Simulation summary

Na2InGaS4 (I-4) / PBEsol / atomic volume 24.3 Å3/atom